r2SCAN run on tetragonal Ti3Co5B2 [P4/mbm] finished: nearest neighbours (Co–B) = 2.05 Å, nearest neighbours (Ti–B) = 2.47 Å, nearest neighbours (Ti–Co) = 2.47 Å
r2SCAN run on monoclinic TaW8Mo3 [C2/m] finished: nearest neighbours (W–W) = 2.72 Å, nearest neighbours (W–Mo) = 2.73 Å, nearest neighbours (Ta–W) = 2.76 Å
r2SCAN run on orthorhombic V5Fe6Zn [Immm] finished: nearest neighbours (V–Fe) = 2.50 Å, nearest neighbours (Fe–Zn) = 2.58 Å
r2SCAN run on monoclinic Sr3Ag4Au2 [C2/m] finished: nearest neighbours (Ag–Ag) = 2.72 Å, nearest neighbours (Ag–Au) = 2.75 Å, nearest neighbours (Sr–Ag) = 3.34 Å, nearest neighbours (Sr–Au) = 3.35 Å
r2SCAN run on Y2HfAs3 [I4/mmm] finished: nearest neighbours (Hf–As) = 2.72 Å, nearest neighbours (Y–As) = 2.83 Å
r2SCAN run on WFeNi2 [I4/mmm] finished: nearest neighbours (Ni–Ni) = 2.55 Å, nearest neighbours (W–Fe) = 2.55 Å
r2SCAN run on cubic MgRhIrZn [F-43m] finished: nearest neighbours (Mg–Ir) = 2.63 Å, nearest neighbours (Mg–Rh) = 2.63 Å, nearest neighbours (Rh–Zn) = 2.63 Å
r2SCAN run on Ag2Ta2O3F6 [P212121] finished: nearest neighbours (Ta–O) = 1.89 Å, nearest neighbours (Ta–F) = 1.94 Å, nearest neighbours (Ag–F) = 2.35 Å
r2SCAN run on rhombohedral Na6TlF12 [R-3] finished: nearest neighbours (F–F) = 1.99 Å, nearest neighbours (Tl–F) = 2.16 Å, nearest neighbours (Na–F) = 2.23 Å
r2SCAN+rVV10 run on triclinic C10H9ClN4OS [P-1] finished: nearest neighbours (C–Cl) = 1.74 Å
r2SCAN run on monoclinic Zr3InN [C2/m] finished: nearest neighbours (Zr–N) = 2.22 Å, nearest neighbours (In–In) = 3.15 Å
r2SCAN run on orthorhombic Ca3Co2Sn7 [Cmmm] finished: nearest neighbours (Co–Sn) = 2.46 Å, nearest neighbours (Ca–Sn) = 3.25 Å
r2SCAN run on orthorhombic Sc2Ni2In [Cmmm] finished: nearest neighbours (Ni–Ni) = 2.39 Å, nearest neighbours (Sc–Ni) = 2.63 Å, nearest neighbours (Ni–In) = 2.71 Å
r2SCAN run on rhombohedral Ti5Pt2C3 [R-3m] finished: nearest neighbours (Ti–C) = 2.08 Å, nearest neighbours (Ti–Pt) = 2.75 Å
r2SCAN run on Y2MgRh3Ge4 [P-4m2] finished: nearest neighbours (Rh–Ge) = 2.41 Å, nearest neighbours (Mg–Ge) = 2.60 Å, nearest neighbours (Y–Ge) = 3.18 Å
r2SCAN run on orthorhombic BaSrSnO4 [Cmcm] finished: nearest neighbours (Sn–O) = 2.05 Å, nearest neighbours (Sr–O) = 2.52 Å, nearest neighbours (Ba–O) = 2.53 Å